DFT results

At the rev-vdW-DF2 level, WCl6 on unpassivated, bare Mo(110) (adsorbed without dissociation, 0.89/nm²) (remark: at best metastable, as a reacted form is lower in r2SCAN+rVV10) shows a d_min(Cl_ads-Mo_surf) of 2.48 Å.

According to HSE06, HfB12 (hafnium dodecaboride) [No. 225] (r2SCAN-relaxed structure) has a ballistic conductance per unit area across the (001) plane of 0.509 ×10¹⁵ S/m², a ballistic conductance per unit area across the (110) plane of 0.582 ×10¹⁵ S/m² and a ballistic conductance per unit area across the (111) plane of 0.602 ×10¹⁵ S/m².